First-principles data

Calculations on Cu4Ga2O7 (P63/mmc) with PBEsol yield a net magnetic moment of 0.20 μB/atom.
With PBE, we obtain for Si3CGe2 (Imm2) (+2% [010] uniaxial strain, lateral dimensions fixed) a mean distance to the nearest neighbour of 2.106 Å, a shortest distance from Ge to its first shell of neighbours of 2.380 Å and a longest distance from Ge to its first shell of neighbours of 2.444 Å.
With PBE, we obtain for CrFe3 (P4/mmm) (remark: doubtful) a density of states within about 0.2 eV of the Fermi level of 1.201 states/eV per atom, a mean Fermi velocity of 2.197 10⁵ m/s, a spin polarisation near the Fermi level of -30.34 % and a largest spin moment on one atom of 2.317 μB.
With PBEsol, we obtain for CoAg3 (Cmmm) a lattice constant a of 2.917 Å, a lattice constant b of 4.560 Å, a lattice constant c of 9.214 Å, a density of 10.37 g/cm³ and a mean distance to the nearest neighbour of 2.644 Å.
With PBEsol, we obtain for ordered Sn0.25Si0.25Ge0.5 (I-42d) (biaxial ε∥ = -1.5%, (001) plane) a hole mass (harmonic mean over directions) of 0.070 m_e, an energy relative to the unstrained cell of 4.268 meV/atom and a mean in-plane stress, positive in tension of -1.818 GPa.
With PBE, we obtain for a freestanding sheet of ordered WSe1.5S0.5 (in-plane εxx = εyy = +2%) an energy relative to the unstrained cell of 11.22 meV/atom and a mean in-plane stress, positive in tension of 2.771 N/m.
Calculations on Mn3ZnN (Pm-3m) (fixed Ni3ZnN cell) with PBE yield a density of states within about 0.2 eV of the Fermi level of 0.807 states/eV per atom, a spin polarisation near the Fermi level of -21.00 % and a largest spin moment on one atom of 1.390 μB. When unstrained Mn3ZnN (cubic, Pm-3m) is measured, the ordered moment is 0.617 μB (for Mn, 4.2 K, Mn I site).
With PBEsol, we obtain for MnFe2Pt3Ni6 (Pmm2) (under +3% shear between [001] and [100]) a computed band gap of 0.00 eV.
With GFN1-xTB (tight binding), we obtain for a freestanding sheet of carbon (in-plane uniaxial ε = -2%, ⊥ shortest lattice translation) a computed band gap of 0.00 eV.
Calculations on ordered Cd0.5Zn0.5S (F-43m) with Stillinger-Weber (force field) yield an energy relative to the P-4m2 order of 7.931 meV/atom.
Calculations on K2CuMnF6 (P4mm) with PBE+U yield a net magnetic moment of 0.00 μB/atom.
Calculations on ZrSnS3Se (P3m1) (-2.4% biaxial strain in the (0001) plane) with GW (G₀W₀@PBE) yield a computed band gap of 0.79 eV.
Calculations on Fe3Co2Pd (P-3m1) with SevenNet-0 (machine-learned potential) (remark: without LO-TO splitting) yield a highest zone-center phonon frequency of 275 cm-1.
Calculations on 4H-SnS2 (P63mc) with r2SCAN yield a computed smallest direct gap of 1.739 eV. Measurements on SnS2 (CdI2 type, P-3m1) find a smallest direct gap of 2.88 eV (single crystal, forbidden direct transitions, optical absorption).
Calculations on a sheet of TiSeTe (-1% uniaxial strain along a shortest lattice vector) with LDA yield a density of states within about 0.2 eV of the Fermi level of 0.459 states/eV per atom, an energy relative to the unstrained cell of 0.589 meV/atom and a uniaxial stress, positive in tension of -0.518 N/m.
With LDA, we obtain for zirconium ditelluride (P-3m1) (biaxial ε∥ = +0.75%, (0001) plane) a density of states within about 0.2 eV of the Fermi level of 0.328 states/eV per atom, a mean Fermi velocity of 5.362 10⁵ m/s, an energy relative to the unstrained cell of 0.825 meV/atom and a mean in-plane stress, positive in tension of 0.682 GPa.